Calculated properties

[PET-OMAD-S (machine-learned potential)] trigonal NbMoS₂Se₂ in P3m1, substitutional I on the S site (next to 3 Mo), -0.8% biaxial strain in the (0001) plane, 1/8 doping (remark: doubtful: it includes the strain energy of another functional's geometry): energy of substitution = 1.1 eV